Simulation summary

SbNS$_2$F$_6$ (space group C2/m) by rev-vdW-DF2 => average volume per atom 16.9 Å3/atom